When PrGaSe2 (Pm, monoclinic) is calculated with MACE-MPA-0 (machine-learned potential), the mean atomic volume is 24.7 Å3/atom. When TiMoS2Se2 (P-6m2, hexagonal) is calculated with LDA, the mean atomic volume is 18.5 Å3/atom.